Calculated properties

gas-phase reaction PCl2(NMe2) → PCl2 + NMe2
functional: PBE0-D3(BJ)
d(P-N) to the leaving ligand in the reactant: 1.656 Å
cumulative Wiberg-Mayer bond order of the leaving ligand to the remaining fragment: 1.03
relaxed force constant of the dissociating bond: 416 N/m
total Bader charge of the departing ligand in the reactant complex: -0.64 e
De to unrelaxed fragments: 312 kJ mol⁻¹

gas-phase reaction PMe2(NEt2) → PMe2 + NEt2
functional: PBE0-D3(BJ)
d(P-N) to the leaving ligand in the reactant: 1.694 Å
cumulative Wiberg-Mayer bond order of the leaving ligand to the remaining fragment: 0.94
relaxed force constant of the dissociating bond: 391 N/m
total Bader charge of the departing ligand in the reactant complex: -0.70 e
De to unrelaxed fragments: 304 kJ mol⁻¹